Task: estimate the r²SCAN result for LaMgRh (1 0 0) (Pnma) (outermost layer half a layer of Mg, subsurface half a layer of Mg and La).
Answer: outward displacement of the outermost Mg atoms relative to the slab centre -0.22 Å

Q: What does r²SCAN give for wurtsalt ZnZrN2 (11-20) (outermost layer ZnZrN2, subsurface ZnZrN2)?
A: The outward displacement of the outermost Zn atoms relative to the slab centre is 0.14 Å and the outward displacement of the outermost Zr atoms relative to the slab centre is -0.18 Å.

Q: What does r²SCAN+rVV10 give for La2TeS2 (0001) (P-3m1) (outermost layer S, subsurface La)?
A: The outward displacement of the outermost S atoms relative to the slab centre is 0.10 Å.

Q: What does r²SCAN give for Sc4As3Se (1 1 0) (Cmmm) (outermost layer half a layer of AsSe, subsurface 2 Sc)?
A: The outward displacement of the outermost As atoms relative to the slab centre is -0.06 Å and the outward displacement of the outermost Se atoms relative to the slab centre is -0.04 Å.

Task: estimate the r²SCAN result for C15 CaNi2 (1 1 1) (Fd-3m) (outermost layer half a layer of Ni, subsurface Ca).
Answer: outward displacement of the outermost Ni atoms relative to the slab centre -0.33 Å

Q: What does r²SCAN give for TiGeSi (0 0 1) (C2/c) (outermost layer TiGeSi, subsurface TiGeSi)?
A: The outward displacement of the outermost Ti atoms relative to the slab centre is -0.09 Å, the outward displacement of the outermost Ge atoms relative to the slab centre is 0.21 Å and the outward displacement of the outermost Si atoms relative to the slab centre is -0.13 Å.

Task: estimate the r²SCAN+rVV10 result for Ba2YInSe5 (1 0 0) (Cmc21) (outermost layer Ba2YInSe5, subsurface Ba2YInSe5).
Answer: outward displacement of the outermost In atoms relative to the slab centre -0.33 Å, outward displacement of the outermost Y atoms relative to the slab centre -0.46 Å and outward displacement of the outermost Ba atoms relative to the slab centre -0.14 Å

Q: What does r²SCAN give for Ca4PdO6 (11-20) (R-3c) (outermost layer Ca2O2, subsurface Ca)?
A: The outward displacement of the outermost O atoms relative to the slab centre is -0.03 Å and the outward displacement of the outermost Ca atoms relative to the slab centre is -0.25 Å.

Task: estimate the r²SCAN result for Tb2Al3Si2 (0 0 1) (C2/m) (outermost layer half a layer of Al, subsurface Al and Tb).
Answer: outward displacement of the outermost Al atoms relative to the slab centre -0.07 Å

Task: estimate the r²SCAN result for AgCuInF6 (0 0 1) (C2/c) (outermost layer half a layer of Ag, subsurface F).
Answer: outward displacement of the outermost Ag atoms relative to the slab centre -0.50 Å

Q: What does r²SCAN give for Zn3Ta2O8 (0 0 1) (C2/c) (outermost layer half a layer of Zn, subsurface O, O, Ta, 2 O, Zn, 2 O, Ta, O, O, 2 Zn and O)?
A: The outward displacement of the outermost Zn atoms relative to the slab centre is -0.82 Å.

Q: What does r²SCAN+rVV10 give for the (110) surface of Sr3In2P4 (Pnnm) (ending in P over In, Sr and P)?
A: The outward displacement of the outermost P atoms relative to the slab centre is -0.14 Å.